DFT results

m-HfO₂, (V_O + N_O) complex, charge -1, on the O site with 4 Hf at 2.14 to 2.25 Å, atom: Hf with 5 O at 2.06 to 2.23 Å and 1 N at 2.14 Å, 2.1 Å from the defect
functional: DFT-r2SCAN
ground-state partial charge on hafnium from Bader analysis: 2.36 e
Δq_Bader(Hf) relative to the pristine bulk: -0.29 e